Calculations on Li5SbO4 in C2/m with WC yield a density of states within about 0.2 eV of the Fermi level of 0.303 states/eV per atom.